First-principles data

Q: What does a collision-limit estimate on r²SCAN-D4//PBE0-D3(BJ) give for the gas-phase reaction Hf(iBu)4 → Hf(iBu)3 + iBu (remark: not checked against measurements)?
A: The log10(k∞,max/s⁻¹) at 200 °C is -12.8, the log10(k∞,max/s⁻¹) at 300 °C is -6.9 and the log10(k∞,max/s⁻¹) at 400 °C is -2.8.

Task: estimate the a collision-limit estimate on CCSD(T)//PBE0-D3(BJ) result for the gas-phase reaction BMe2(nPr) → BMe2 + nPr (remark: not checked against measurements).
Answer: log10(k∞,max/s⁻¹) at 200 °C -26.2, log10(k∞,max/s⁻¹) at 300 °C -18.1 and log10(k∞,max/s⁻¹) at 400 °C -12.5

Q: What does a collision-limit estimate on ωB97M(2)//PBE0-D3(BJ) give for the gas-phase reaction Co(vtms)(CO)2(NO) → Co(vtms)(CO)(NO) + CO (vtms: vinyltrimethylsilane) (remark: not checked against measurements; the functionals disagree widely; far from the other functionals)?
A: The log10(k∞,max/s⁻¹) at 200 °C is -2.2, the log10(k∞,max/s⁻¹) at 300 °C is 1.4 and the log10(k∞,max/s⁻¹) at 400 °C is 3.8.

Q: What does a collision-limit estimate on PBE0-D3(BJ) give for the gas-phase reaction [Cu(OAc)]2 → 2 Cu(OAc) (remark: not checked against measurements)?
A: The log10(k∞,max/s⁻¹) at 200 °C is -20.2, the log10(k∞,max/s⁻¹) at 300 °C is -13.2 and the log10(k∞,max/s⁻¹) at 400 °C is -8.2.

Task: estimate the a collision-limit estimate on ωB97M-V//PBE0-D3(BJ) result for the gas-phase reaction AsMe2(OtBu) → AsMe2 + OtBu (remark: not checked against measurements).
Answer: log10(k∞,max/s⁻¹) at 200 °C -13.9, log10(k∞,max/s⁻¹) at 300 °C -8.1 and log10(k∞,max/s⁻¹) at 400 °C -4.1

Q: What does a collision-limit estimate on PBE0-D3(BJ) give for the gas-phase reaction SnMe3(OSiH3) → SnMe3 + OSiH3 (remark: not checked against measurements)?
A: The log10(k∞,max/s⁻¹) at 200 °C is -27.2, the log10(k∞,max/s⁻¹) at 300 °C is -19.3 and the log10(k∞,max/s⁻¹) at 400 °C is -13.7.

Task: estimate the a collision-limit estimate on CCSD(T)//PBE0-D3(BJ) result for the gas-phase reaction Cr(vtms)(CO)5 → Cr(vtms)(CO)4 + CO (vtms: vinyltrimethylsilane) (remark: not checked against measurements; the program warned about an electronic state).
Answer: log10(k∞,max/s⁻¹) at 200 °C 4.3, log10(k∞,max/s⁻¹) at 300 °C 6.6 and log10(k∞,max/s⁻¹) at 400 °C 8.3

Task: estimate the a collision-limit estimate on CCSD(T)//PBE0-D3(BJ) result for the gas-phase reaction SnCl3(NMe2) → SnCl3 + NMe2 (remark: not checked against measurements).
Answer: log10(k∞,max/s⁻¹) at 200 °C -8.7, log10(k∞,max/s⁻¹) at 300 °C -3.8 and log10(k∞,max/s⁻¹) at 400 °C -0.3